Formula	Method	Remark	Result
ZrTe(101̄0)/MoP(0001) stack	r2SCAN+rVV10	-	work of separation 2.35 J m⁻²; minimum interfacial distance 2.66 angstrom; CPD 0.37 eV
Fm-3m K2Pt(110) on Ia-3 Gd2O3(110)	r2SCAN+rVV10	-	work of separation 1.03 J m⁻²; minimum interfacial distance 2.57 angstrom; interface dipole potential -0.06 eV
Co₂Si(101)/SnO₂(110) stack	r2SCAN+rVV10	this method failed a lab check: work of separation	work of separation 2.09 J m⁻²
Fd-3m Si(100) on Cc Cu2SiS3(010)	r2SCAN+rVV10	-	work of separation 1.10 J m⁻²; minimum interfacial distance 2.22 angstrom; interface dipole potential -0.18 eV
Pmc21 ScAlN2(100) [wurtzite (11-20)] on P-3m1 MgBe2N2(0001)	r2SCAN+rVV10	-	work of separation 1.96 J m⁻²; minimum interfacial distance 1.66 angstrom; interface dipole potential 1.31 eV
HfGeO₄(112)/CuAu(101) interface	r2SCAN+rVV10	this method failed a lab check: a work of adhesion's change between two substrates	work of separation 1.20 J m⁻²; work of adhesion Wad (at most 2γ_metal) 1.20 J m⁻²; contact angle θ 98 °
Al(110)/LaScO₃(100) stack	r2SCAN+rVV10	this method failed a lab check: work of separation	work of separation 1.76 J m⁻²
BaF₂(110)/Sn(100) interface	r2SCAN+rVV10	this method failed a lab check: a work of adhesion's change between two substrates	work of separation 0.31 J m⁻²; work of adhesion Wad (at most 2γ_metal) 0.31 J m⁻²; contact angle θ 118 °